First-principles data

RPBE-D3//r2SCAN+rVV10 gives SiHCl3 adsorbed on hydroxylated anatase TiO2(001), with 4.7 terminal OH per nm² (coverage 0.78 per nm², intact) (remark: not checked against measurements; distant slab atoms move, so it may depend on the cell's size; the real surface's reconstruction is left out) an adsorption energy (negative if bound) of -0.30 eV.
r2SCAN+rVV10 gives a single Au adatom on bare tetragonal W2N(001), of the β-Mo2N type (remark: this method missed its lab check on metal adatoms; the slab's magnetism may be an artefact; the surface is metastable, as it has a lower form) an adsorption energy from the free atom (negative if bound) of -4.223 eV.
rev-vdW-DF2 predicts that an ordered monolayer of the phosphonic acid C12H27O3P (R-PO(OH)2 → RPO3H* + H*, R = dodecyl, H* on a surface anion) on pristine (001) facet of monoclinic-phase HfO2 (remark: not checked against measurements; a small difference, which magnifies errors; at one density or more, includes a rearrangement of the surface; at one density or more, protons moved, so the layer isn't quite the equation's product) has a reaction energy per added molecule (on going from 2.53 to 3.79 per nm², negative if favourable) of -3.8 eV.
HSE06 + Boltzmann transport with a constant relaxation time gives Rh [Fm-3m] (r2SCAN structure) (remark: the same calculation in r2SCAN missed its lab check on Hall coefficients for a constant mean free path) an ordinary weak-field Hall coefficient at 295 K (negative if electron-like) of -0.126 ×10⁻¹⁰ m³/C.
ωB97M(2)//PBE0-D3(BJ) predicts that the gas-phase reaction WOF4 + SiH4 → W(O)HF3 + SiH3F (remark: not checked against measurements) has a reaction enthalpy at 298 K of 11.0 kJ/mol.
HSE06 on r2SCAN+rVV10 geometries predicts that polar orthorhombic (Pca21) Hf0.5Zr0.5O2 with Ce on 6.25% of the cation sites (clamped to the polar phase's (001) plane at +2% biaxial strain, in its own lowest orientation, one quasi-random Hf15Zr15Ce2O64 cell) (remark: not checked against measurements) has an energy relative to the polar Pca21 film of -11.6 meV per formula unit.
ωB97M-V/SMD//B3LYP-D4 with no outer waters predicts that the [Rh(OH)2(H2O)4]⁺ cation in water (octahedral structure, 2S + 1 = 1) has an intrinsic atomic orbital charge on Rh of 1.37 e, a mean intrinsic atomic orbital charge per water ligand of 0.19 e, a mean intrinsic atomic orbital charge per hydroxide ligand of -0.55 e and an intrinsic atomic orbital charge on the most positive H of 0.444 e.
LAK on r2SCAN geometries gives an O atom (bonded to 2 In and 2 Zn; 2.80 Å from the defect) at interstitial H (charge -1; as H on metal; nearest metals Zn at 1.7 Å, Zn at 1.7 Å, In at 2.6 Å, Zn at 2.8 Å and Zn at 3.0 Å) in amorphous In-Zn-O with In:Zn = 1:3 (remark: such values missed their lab check; a learned potential made the glass; usually not the lowest form at this charge; includes a lasting rearrangement of the glass; the sign means little, as η is near 1) a quadrupole coupling C_Q of ¹⁷O of -1.64 MHz.
r2SCAN meta-GGA predicts that an O atom (bonded to 2 In and 1 Ga; 3.65 Å from the defect) at interstitial H (charge -1; as H on metal; nearest metals In at 1.8 Å, In at 2.0 Å, Ga at 2.8 Å, In at 3.0 Å and In at 3.6 Å) in amorphous In-Ga-O with In:Ga = 1:2 (remark: such values missed their lab check; a learned potential made the glass; usually not the lowest form at this charge; includes a lasting rearrangement of the glass) has a quadrupole coupling C_Q of ¹⁷O of 4.57 MHz and a field-gradient asymmetry η of 0.53.
LC-ωPBE-D3(BJ)/SMD//B3LYP-D4 predicts that HCl-induced Hf–O bond scission in Hf(OH)3-OSi(OH)3 (a cluster representing hafnium silicate) in water (3 additional explicit water molecules, 1 M preassociated etchant, incoming ligand binds to the metal first) (remark: this method missed its lab check; includes the metal's uptake of water; the metal may hold too few waters; forms with a further bridge, which can be much lower, were left out) has a Gibbs energy of the reactant complex relative to the separated reactants (25 °C) of -84.6 kJ/mol, a Gibbs energy of the first transition state relative to the separated reactants (Hf-Cl forms, 25 °C) of -37.8 kJ/mol, a Gibbs energy of the first intermediate relative to the separated reactants (with the bond whole and a new group other than water on the metal, 25 °C) of -73.9 kJ/mol, a Gibbs energy of the second transition state relative to the separated reactants (2 H transfers, 25 °C) of -32.1 kJ/mol, a Gibbs energy of the second intermediate relative to the separated reactants (with the bond whole and a new group other than water on the metal, 25 °C) of -38.0 kJ/mol and a Gibbs energy of the product complex relative to the separated reactants (25 °C) of -53.5 kJ/mol.
rev-vdW-DF2 predicts that HN(CH3)2(a) → N(CH3)2(a) + H(a) on the Si-terminated (112) face of the tetragonal polymorph of MoSi2 has a N-H distance in the transition state (breaking bond) of 1.53 Å, a magnitude of the transition state's imaginary frequency (rigid slab) of 1054 cm-1, a net Bader charge on the adsorbate in the transition state of -0.64 e and a zero-point correction to the forward barrier of -0.23 eV.
transition-state theory on RPBE predicts that an isolated Cu adatom on Co(0001) whose top layer contains Pd at a fraction of 1/4 (remark: not checked against measurements; the added element's arrangement is assumed) has a rate per path of hopping in the easiest direction (25 °C) of 3.5e+07 s⁻¹, a rate per path of hopping in the easiest direction (100 °C) of 3e+08 s⁻¹, a rate per path of hopping in the easiest direction (250 °C) of 3.6e+09 s⁻¹ and a rate per path of hopping in the easiest direction (400 °C) of 1.4e+10 s⁻¹.
r2SCAN meta-GGA predicts that a Zn atom (bonded to 4 O at 1.93 to 2.05 Å) in amorphous Ga-Zn-O with Ga:Zn = 1:5 (defect-free, melt-quenched sample 1) (remark: such values missed their lab check; a learned potential made the glass) has a quadrupole coupling C_Q of ⁶⁷Zn of 23.1 MHz and a field-gradient asymmetry η of 0.35.
r2SCAN+rVV10 gives SiMe3(NMe2) adsorbed on β-Si3N4(0001) with 6.0 NH2 and 6.0 NH per nm² (not dissociated, surface concentration 0.67E14 cm-2) a deformation energy of the surface of 0.01 eV, a deformation energy of the adsorbate of 0.01 eV, an interaction energy of the deformed adsorbate and surface of -0.56 eV and a nonlocal dispersion term of the adsorption energy of -0.34 eV.
HSE06 ΔSCF predicts that a Si atom (bonded to 3 O at 1.63 to 1.64 Å and 1 Si at 2.55 Å; 1.4 Å from the defect's centre; 4.5 Å into the amorphous SiO2 from the interface) at an O vacancy (charge 0; 5.5 Å into the amorphous SiO2 from the interface) in a stack of Si(110)–SiO2 interface (remark: atoms' shifts narrowly missed their lab check; one small model of the interface; the frozen core made Si's shifts 12% too large in test molecules; includes this model's interface dipole) has a core-level Si 2p binding-energy shift (relative to the mean line inside the Si without the defect) of 3.34 eV.
transition-state theory with Eckart tunneling on ωB97M-V//ωB97X-D3(BJ) gives the gas-phase ligand exchange Mo(N(CH3)2)4 + BH3 → MoH(N(CH3)2)3 + BH2N(CH3)2 (remark: not checked against measurements; in ωB97M-V at 300 °C it's limited by collisions, so only an upper bound; needs a change of spin, so may be far slower; overstated, as the saddle lies below the reactants) a log10 of the rate constant in cm³ molecule⁻¹ s⁻¹ (100 °C, singlet path, high-pressure limit) of -9.2, a log10 of the rate constant in cm³ molecule⁻¹ s⁻¹ (200 °C, singlet path, high-pressure limit) of -9.2, a log10 of the rate constant in cm³ molecule⁻¹ s⁻¹ (300 °C, singlet path, high-pressure limit) of -9.1 and a log10 of the rate constant in cm³ molecule⁻¹ s⁻¹ (400 °C, singlet path, high-pressure limit) of -9.1.
harmonic transition-state theory on rev-vdW-DF2 predicts that CHCHCHCC(a) → C2H2(a) + CHCC(a) at the Si-terminated NbSi2(10-12) surface (remark: this method missed its lab check on barriers; the barrier may be far too high, as the path may not begin at the reactant's lowest pose) has a log10 of the forward rate constant in s⁻¹ (200 °C) of -3.7, a log10 of the forward rate constant in s⁻¹ (300 °C) of -0.7 and a log10 of the forward rate constant in s⁻¹ (400 °C) of 1.5.
PBEsol on r2SCAN+rVV10 geometries gives a freestanding (111)-oriented Hf0.5Zr0.5O2 thin film 5 cation layers thick, cut from the ferroelectric orthorhombic Pca2_1 phase (c as the polar axis, Hf and Zr alternating plane by plane, 45 Å² slab cell carrying 1 added Cl⁻ on its positive face and the same number of added H⁺ on its negative face) (remark: not checked against measurements) a surface energy (mean of both faces, relative to the crystal and free HCl at 0 K) of 0.91 J/m2, an energy relative to the bulk monoclinic (P21/c) phase and free HCl at 0 K of 313.3 meV per cation, an energy of the crystal that it was cut from relative to the bulk monoclinic (P21/c) phase of 55.2 meV per cation and an energy change from the bare film (per pair of charges put on the faces, taking up HCl, negative if favorable) of -2.488 eV.
ωB97M-V//ωB97X-D3(BJ) predicts that the gas-phase reaction C6H5NH2 + SiH(OSiH3)3 → H2 + Si(OSiH3)3(NHC6H5) (second reactant: a molecular model of a hydride; surface modeled: silica) (remark: not checked against measurements) has a reaction enthalpy at 298 K of -72.7 kJ/mol, a Gibbs energy of reaction at 100 °C and 1 bar of -49.5 kJ/mol, a Gibbs energy of reaction at 200 °C and 1 bar of -42.9 kJ/mol, a Gibbs energy of reaction at 300 °C and 1 bar of -36.6 kJ/mol and a Gibbs energy of reaction at 400 °C and 1 bar of -30.4 kJ/mol.
ωB97M-V//ωB97X-D3(BJ) gives the gas-phase dissociative ionization e⁻ + Ta(NtBu)Br3 → TaBr3 + NtBu⁺ (rearranged) + 2 e⁻ (remark: not checked against measurements; a ground state's spin is unsure) a thermochemical threshold energy at 0 K of 12.26 eV.
LAK on r2SCAN+rVV10 geometries gives 2H-WSe2 (space group P63/mmc) doped with 2.0×10²¹ cm⁻³ tantalum occupying 12.5% of the tungsten sites (bulk layered material, ordered neutral dopants, lattice constants fixed at pristine r2SCAN+rVV10 values, SOC neglected) (remark: not checked against measurements) a magnetic moment per dopant of 0.25 μB, a magnetic moment on Ta of 0.03 μB and a magnetic moment on Ta's neighbors of 0.01 μB.
RPBE + harmonic transition-state theory on rescaled r2SCAN geometries and vibrations gives C(i) migration in CoAl [Pm-3m] (p(CH4) = p(H2) = 1 bar, assuming a dilute solution and no compound formation) (remark: not checked against measurements; run without spin, though r2SCAN would give the crystal moments) a log10 of the permeability in atoms/(m s) (100 °C) of -39.6, a log10 of the permeability in atoms/(m s) (400 °C) of -9.6 and a log10 of the permeability in atoms/(m s) (800 °C) of 4.6.
RPBE on rescaled rev-vdW-DF2 geometries predicts that Mo in place of one Si atom 5.1 Å below the Si-terminated C49-TiSi2(021) surface (axes a < c < b) (remark: the same calculation in rev-vdW-DF2 missed its lab check on pure metals; the real surface would probably be partly covered by its own adatoms) has a substitution energy (Mo taken from solid Mo, Si returned to solid Si) of 2.06 eV.
HSE06 ΔSCF on r2SCAN+rVV10 geometries predicts that a C atom (in C12H15HfS; bonded to H, 2 C and Hf; one of 8 alike) of the adsorbed product of the step O-Hf(MeCp)2(OMe)* + H2S → O-Hf(MeCp)2(SH)* + MeOH (earlier: Hf(MeCp)2Me(OMe) binds at O-H and loses Me as CH4) on α-cristobalite SiO2(101) with 4.9 single silanols per nm² (coverage 0.61 per nm²) (remark: not checked against measurements; the product may have lower forms) has a core-level C 1s binding-energy shift (relative to C bonded to H, 2 C and Hf in gaseous Hf(MeCp)2Me(OMe), 1.42, 1.42 and 2.50 Å from its heavy neighbours) of 0.44 eV.
LAK on r2SCAN geometries predicts that an O atom (bonded to 1 In and 2 Ga at 1.84 to 2.18 Å) in a-InGaZnO4 at a low density of 5.53 g/cm³ (defect-free, melt-quenched sample 2) (remark: such values missed their lab check; a learned potential made the glass) has a quadrupole coupling C_Q of ¹⁷O of 4.49 MHz.
ωB97M-V//ωB97X-D3(BJ) predicts that CFICF⁻ formation by electron attachment to gas-phase C2F3I with loss of a neutral fluorine atom (parent molecule: trifluoroiodoethylene) (remark: not checked against measurements) has a thermochemical threshold energy at 0 K of 2.75 eV.
harmonic transition-state theory on r2SCAN+rVV10//rev-vdW-DF2 gives scission of a ring bond in cyclo[C(CH2CH3)(O)CHCHCHCH]*, yielding CH3CH2C(O)CHCHCHCH*, on Mo(110) (remark: the same calculation in rev-vdW-DF2 missed its lab check on barriers) a log10 of the forward rate constant in s⁻¹ (200 °C) of 7.4, a log10 of the forward rate constant in s⁻¹ (300 °C) of 8.4, a log10 of the forward rate constant in s⁻¹ (400 °C) of 9.1 and a log10 of the backward rate constant in s⁻¹ (300 °C) of 2.5.
GGA-PBEsol gives an adsorbed Co3 cluster on the basal plane of monolayer 1T-HfS2 (lowest total energy among the structures sampled, no cluster-surface reaction) (remark: the same calculation in r2SCAN+rVV10 missed its lab check; rests on an intact structure that is metastable against reacting with the surface) a binding energy per atom against isolated adatoms (positive if bound) of -0.01 eV, an energy to detach one atom as an isolated adatom of 0.38 eV, an energy per atom relative to the bulk metal of 0.97 eV and a binding energy per atom against free atoms (positive if bound) of 4.85 eV.
transition-state theory on rev-vdW-DF2//r2SCAN+rVV10 (no better than guessing on published processes) gives the initial uptake of TaCl5 after the inhibitor aniline (100 Pa; a full layer wherever it stays) on bare Ru(0001) versus amorphous SiO2 with 4.1 OH per nm² (precursor at 10 Pa) (remark: this method missed its lab check on sticking probabilities; first steps on ideal surfaces, not a film's selectivity; one patch of a glass that a learned potential made; the slab has a lower form; this approach missed its lab check on selectivity; uptake on Ru(0001) may be too high) a log10 of the uptake rate on Ru(0001) over that on SiO2 (250 °C) of 0.4 and a log10 of the uptake rate on Ru(0001) over that on SiO2 (400 °C) of 0.4.
RPBE//rev-vdW-DF2 predicts that the reaction Hhfac* → hfac* + H* on Cu(111) (Hhfac: hexafluoroacetylacetone (enol), hfac: hexafluoroacetylacetonate) has an energy of the transition state relative to the gas-phase reactant of 1.41 eV.
HISS + transition-state theory with a kT/h prefactor predicts that near-interface oxygen vacancy in a-HfO2/a-SiO2 (2.0 Å into the amorphous HfO2 from interface 1, total charge 0, reaction: among the atoms of the O vacancy + H2, a step that breaks Hf-H, Hf-O, Hf-H, Hf-O, Hf-O and Hf-H and forms Hf-O, Hf-H, Hf-O, Hf-O, Hf-O, Hf-O, Hf-H, Hf-H and O-Si) (remark: one path at one site in one model; a more direct path may be much lower; may include a change elsewhere in the stack; not checked against measurements) has a log10 of the zero-point-corrected reverse rate per second (at 125 °C) of 7.2 and a log10 of the zero-point-corrected reverse rate per second (at 400 °C) of 9.8.
DD-PBE0 predicts that O at an interstitial site in amorphous In-Ga-Zn oxide (In:Ga:Zn = 1:3:6 at. ratio) (at a site where it rests at charge 0 as a peroxide ion, with O bonded to Ga at 1.92 Å, Zn at 2.02 Å, and O bonded to Zn at 2.05 Å, Zn at 2.06 Å, In at 2.65 Å) (remark: a learned potential made the glass; not checked against measurements, and a related check on crystals missed; a single hole may be bound too weakly; one site in one model) has a transition level below conduction band (0/-1) of 1.14 eV, a transition level below conduction band (-1/-2) of 2.07 eV, a transition level above valence band (0/-1) of 2.45 eV and a transition level above valence band (-1/-2) of 1.53 eV.